Simulation summary

| compound | case | theory | remark | result |
|---|---|---|---|---|
| a single W adatom on W(110) under 1.5% of biaxial compression | - | RPBE | the same calculation in r2SCAN+rVV10 missed its lab check on metal adatoms | adsorption energy relative to the free atom (negative = bound) -6.420 eV |
| SiCO glass without hydrogen (carbon content 9 at.%, represented by Si₄₂C₁₀O₆₄) | one Cl2 molecule, passing through a ring of 10 Si, 1 C and 9 O at one periodic cell's bottleneck, centred 2.39 Å from the nearest atom of the undisturbed structure, closest contact 2.62 Å between Cl of the gas and O of the glass | r2SCAN+rVV10 | not checked against measurements; the glass is a bond-switching model; for the intact gas, which may also react with the glass | energy barrier for permeation from the gas phase to the highest saddle point on the most favourable path through the glass 0.94 eV; percolation barrier for diffusion through the glass, measured from the deepest site 1.60 eV; ΔZPE (permeation barrier) 0.04 eV |